We ran r2SCAN meta-GGA on the (11-20) surface of YIr2O6 (space group P-31m, no. 162) (t_film = 5.2 Å) (remark: not the ground state) and found that its electron affinity (EA) is 5.43 eV.
We ran r2SCAN meta-GGA on Sb substituting for Si in chalcopyrite ZnSiP2 (space group I-42d) (1 in 8) and found that its energy of substitution is 2.40 eV.
We ran DFT (PBEsol) on the (010) surface of Pb4SnS4Se (space group Imm2) (11.8 Å film) and found that its calculated E_g (direct) is 0.903 eV.
We ran r2SCAN+rVV10 on PdPbF6 (space group R-3m, no. 166) (remark: doubtful) and found that its directionally averaged hole effective mass (harmonic mean) is 2.308 m0.